1. Ga₃Ge₂Mg₃Ru [P6̄2m]: DFT (PBEsol) mean density of states in a window of roughly ±0.2 eV centred on E_F 0.273 states/eV per atom, Hill shear modulus 36.43 GPa, Young's modulus E in the Hill approximation 94.16 GPa, elastic constant C11 125.6 GPa, elastic constant C12 64.35 GPa, elastic constant C13 49.62 GPa
2. tetragonal PbTiO3 [P4mm], +0.75% shear strain between [001] and [100]: DD-RSH-CAM calculated direct band gap 4.433 eV